r2SCAN gives the (112) surface of NiIr3 [I4/mmm] an E_surf of 2.37 J/m².
r2SCAN predicts that Al₂SiTe [I4̄2d, No. 122] (gap: HSE06, wavelength: 589, thickness: 500) has a calculated Kane parameter E_p for the transition across the lowest direct bandgap of 0.00 eV.
r2SCAN gives the (0001) face of Al₂BP₃O₁₂ [P6₃/m, No. 176] an E_surf of 0.94 J/m².
r2SCAN gives La₃PTe₂ [C2/m, No. 12] a volumetric mass density of 6.07 g/cm3, an energy relative to competing phases of 1 meV atom⁻¹, a cohesive energy per atom of 5.18 eV per atom and an electronic DOS g(E_F) of 0.48 per eV per atom.
HSE06 gives BaCe(PO4)2 [C2/m] a calculated minimum direct band gap of 3.32 eV and a calculated energy gap including spin-orbit interaction of 3.20 eV.
r2SCAN gives Ag₁₁Sr₃ [Immm, No. 71] a volumetric mass density of 7.57 g/cm3, an energy relative to competing phases of 21 meV atom⁻¹, a cohesive energy per atom of 2.83 eV per atom and an electronic DOS g(E_F) of 0.30 per eV per atom.
HSE06 with spin-orbit coupling predicts that LaAuSb2 [P4/nmm] has a signed inversion gap at the HSE06 level (positive if normal, negative if inverted) of -2.35 eV and an E_g (HSE06+SOC) of 0.00 eV.
HSE06 gives Cd₅Te₄S [R3m, No. 160] a highest Γ-point phonon frequency without LO–TO splitting (HSE06) of 267 cm^-1, a HSE06 integrated intensity of the strongest infrared band of 390 km/mol per formula unit, a ΣI_IR/V (all modes, HSE06) of 5.18 km/mol per Å³ and a relative contribution of the most intense peak to the total infrared intensity at the HSE06 level of 23 %.